Calculated properties

1. C14H14O2S2 in C2/c: r2SCAN+rVV10 E_form -0.12 eV per atom
2. K3DyY2Se6 in C2/m: r2SCAN+rVV10 E_form -2.06 eV per atom
3. V(SO4)2 (vanadium disulfate) in C2/m: r2SCAN+U+rVV10 E_form -1.60 eV per atom
4. Ag3MoCl7 in Cm: r2SCAN+U+rVV10 E_form -0.77 eV per atom
5. Co5Ni6Rh in Cmmm: r2SCAN meta-GGA E_form -0.01 eV per atom
6. Na3La2PuTe6 in C2/m: r2SCAN+rVV10 E_form -1.55 eV per atom
7. Fe2Si3 in Pbcn: r2SCAN meta-GGA E_form -0.20 eV per atom
8. Pd4Pt4Cu in I4/mmm: r2SCAN meta-GGA E_form -0.05 eV per atom
9. MgV4O4(PO4)4 in P-1: r2SCAN+U E_form -2.46 eV per atom
10. BaPdSb3 in Cmcm: r2SCAN+rVV10 E_form -0.68 eV per atom
11. Li3B7O12 in P-1: r2SCAN meta-GGA E_form -2.59 eV per atom
12. Mn3Ru3ZnP4 in P-6m2: r2SCAN meta-GGA E_form -0.55 eV per atom
13. CsKMn2Cl6 in C2/c: r2SCAN+U+rVV10 E_form -1.85 eV per atom
14. Ba6RhS in R-3: r2SCAN meta-GGA E_form -0.65 eV per atom
15. NaNi2O4 in Pc: r2SCAN+U E_form -1.15 eV per atom
16. RaPbSe2 in Pmm2: r2SCAN+rVV10 E_form -1.41 eV per atom
17. NaSr2CrF8 in P21/c: r2SCAN+U E_form -3.68 eV per atom
18. Ba2PtZn in Amm2: r2SCAN meta-GGA E_form -0.57 eV per atom
19. Hf3AlO in Cmcm: r2SCAN meta-GGA E_form -1.31 eV per atom
20. LiScPaS4 in Imma: r2SCAN meta-GGA E_form -1.93 eV per atom
21. CsCr3F9 in P6/mmm: r2SCAN+U E_form -3.02 eV per atom
22. CrSnS3 in R-3: r2SCAN+rVV10 E_form -0.73 eV per atom
23. nickelblödite (Na2Ni(SO4)2·4H2O): r2SCAN+U E_form -1.49 eV per atom
24. K2Ni3S4 in Fddd: r2SCAN meta-GGA E_form -0.87 eV per atom
25. Ba2MnInS5 in Cmc21: r2SCAN+rVV10 E_form -1.55 eV per atom
26. Co7NiSi16 in Fm-3m: r2SCAN meta-GGA E_form -0.41 eV per atom
27. HfRhGa5 in P4/mmm: r2SCAN meta-GGA E_form -0.48 eV per atom
28. NbVRhPt in Pmmm: r2SCAN meta-GGA E_form -0.57 eV per atom
29. K2LaSmS4 in P2/m: r2SCAN+rVV10 E_form -2.19 eV per atom
30. Ti2Pd3Au3 in R32: r2SCAN meta-GGA E_form -0.46 eV per atom
31. Fe4GeO8 in C2/m: r2SCAN+U E_form -1.69 eV per atom
32. TlCdO(AsO4) in C2/c: r2SCAN meta-GGA E_form -1.19 eV per atom